perovskite KNiF₃ [Pm3̄m, no. 221], -0.8% equibiaxial strain in (001) / RPBE (remark: doubtful) / lowest zone-center optical phonon frequency (negative if imaginary) 145.5 cm^-1
ScGe2SbSe5 [P3m1] / DFT (LDA) (remark: doubtful) / CBM effective mass 0.54 m_0
Co8Ge5Si3 [R3] / LAK / cell volume per atom 11.8 Å3/atom
Sb₂PAs [P2₁3, no. 198] / DFT-r2SCAN (remark: doubtful: it includes the strain energy of another functional's geometry) / heat of formation 0.33 eV/atom